Simulation summary

In-Ga-Zn oxide (amorphous, 2:3:1 metal atomic ratio), O atom (bonded to 2 Ga and 1 Zn; 3.03 Å from the defect) at an O vacancy with one H 6.0 Å away (charge -1; as H on metal; the missing O was bonded to 1 In and 2 Ga; the metals nearest to the vacant site are In at 2.0 Å, Zn at 2.3 Å, Ga at 2.5 Å, Ga at 3.0 Å and In at 3.1 Å)
functional: LAK on r2SCAN geometries
remark: such values missed their lab check; a learned potential made the glass; it may ionize in a larger cell; metals trap two of the electrons, and in HSE06 such forms are almost never as stable as charge +1
quadrupole coupling C_Q of ¹⁷O: 4.55 MHz

rhombohedral perovskite LaAlO₃, nearest-neighbor v_La–Hᵢ pair, charge -2, C2 symmetry, atom: the defect's H, with 1 O as neighbours
functional: DFT (r2SCAN)
single-atom (Einstein) wavenumber (stiffest axis, with all other atoms held): 3568 cm-1
single-atom (Einstein) wavenumber (middle axis, with all other atoms held): 929 cm-1
single-atom (Einstein) wavenumber (softest axis, with all other atoms held): 660 cm-1

monoclinic P21/c Hf₀.₇₅Zr₀.₂₅O₂ with 12.5% cation-site Y doping and 3.12% of O sites vacant for charge compensation, unstressed, disorder represented by a single Hf₂₁Zr₇Y₄O₆₂ quasirandom cell
functional: r2SCAN+rVV10
mean Born effective charge of Y: 3.92 e
mean Born effective charge of Hf: 5.10 e
mean Born effective charge of Zr: 5.13 e
mean Born effective charge of O: -2.56 e

reaction AlH(N(CH3)2)2* → Al(N(CH3)2)2* + H* on Al-terminated NiAl(100)
functional: r2SCAN+rVV10//rev-vdW-DF2
remark: this method puts whole depositions too far uphill
reaction energy (each species adsorbed separately): 0.05 eV

AlI₃* → AlI₂* + I* on Br-precovered Al/Sc-terminated Al₃Sc(111) (7.7 Br/nm²), slab cell with a surface area of 1.16 nm²
functional: optB88-vdW//rev-vdW-DF2
remark: the same calculation in rev-vdW-DF2 missed its lab check on clean surfaces' barriers
activation barrier from the adsorbed reactant: 1.53 eV
energy of the transition state relative to the gas-phase reactant: 0.68 eV

germanium and cerium co-doped tetragonal-phase ZrO₂ (P42/nmc), at 6.25% and 6.25% of cation sites, respectively, unstressed, disorder represented by a single Zr₂₈Ge₂Ce₂O₆₄ quasirandom cell
functional: r2SCAN+rVV10
effective coordination number of Ge: 4.0
mean bond length of Ge: 1.791 Å
effective coordination number of Zr: 6.9
mean bond length of Zr: 2.160 Å
effective coordination number of Ce: 7.8
mean bond length of Ce: 2.304 Å

Er-doped polar orthorhombic Hf₀.₅Zr₀.₅O₂ (Pca2₁) with Er on 6.25% of cation sites and charge-compensating vacancies on 1.56% of O sites, (111) epitaxial film, biaxial strain of -2%, alloy modelled by one Hf₁₅Zr₁₅Er₂O₆₃ SQS, spatially uniform switching via a tetragonal structure
functional: r2SCAN+rVV10
remark: 4f levels left out
volume per cation site (at the transition state): 33.35 Å³
computed band gap (at the transition state): 4.2 eV

La-doped polar orthorhombic ZrO₂ (Pca2₁) with La on 6.25% of cation sites and charge-compensating vacancies on 1.56% of O sites, (111) film, -2% biaxial strain, Zr₃₀La₂O₆₃ SQS cell, homogeneous polarization switching with polar and spacer layers interchanged
functional: DFT (PBEsol)
remark: the same calculation in r2SCAN+rVV10 missed its lab check; real films switch at far lower fields
intrinsic coercive field from the path's steepest slope (forward): 4.3 MV/cm
intrinsic coercive field from the path's steepest slope (backward): 1.6 MV/cm

amorphous InGaZnO4 of low density (4.75 g/cm³), O atom (neighbours Ga at 1.82 Å (which has 4 O), In at 2.11 Å (5 O), In at 2.11 Å (5 O)), defect-free, quenched sample 5, 1 eV broadening, energy scale calibrated to ZnO's measured peak
functional: r2SCAN with half a core hole
remark: not checked against measurements; a learned potential made the glass
peak cross-section of the O K-edge absorption (1st of 4 peaks): 0.90 Mb
peak cross-section of the O K-edge absorption (2nd of 4 peaks): 0.94 Mb
peak cross-section of the O K-edge absorption (3rd of 4 peaks): 0.93 Mb
peak cross-section of the O K-edge absorption (4th of 4 peaks): 0.45 Mb

(2×1)-reconstructed Si₀.₅Ge₀.₅(100) surface with each dimer atom terminated by one hydrogen atom, etch step (*Ge)(*Si)(*SiH)Ge(OH) + H2O(g) + H2O(g) → (*Ge)(*SiH)Ge(OH)2 + *SiH + H2O(g) (H2O breaking the Ge-Si back bond, with a second H2O as the proton's relay), reacting Ge (pre-reaction bonds Ge–O 1.81, Ge–Si 2.40/2.48, Ge–Ge 2.45 Å), 2.40 Å bond broken, 1.22 nm² slab cell
functional: HSE06-D3(BJ)//r2SCAN+rVV10
remark: its k-points omit Γ, so the gap may be too wide; one random arrangement of the alloy
lowest unoccupied level of the slab (after the step, with any gaseous product gone, relative to vacuum): -3.25 eV

cubic B1 N1 (F4̄3m), Cuᵢ, in the q = +1 charge state
functional: HSE06 (partly with r2SCAN force constants) + T-matrix
remark: not checked against measurements; the defect's scattering is probably a little low; a charged defect's resonance can depend on the cell's size; from a small supercell, whose images affect the defect strongly
lowest resonant phonon-scattering frequency (sharp or broad, from the scattering phase shifts): 2.1 THz

the reaction Hf(NH2)Br4* → Hf(HBr)(NH)Br3* on Hf/N-terminated HfN(100)
functional: r2SCAN+rVV10//rev-vdW-DF2
remark: the same calculation in rev-vdW-DF2 missed its lab check
activation barrier from the adsorbed reactant: 1.90 eV